CaPtSiGe2 in I4mm, +2.4% biaxial strain in the (110) plane / HISS / computed energy gap: 0.00 eV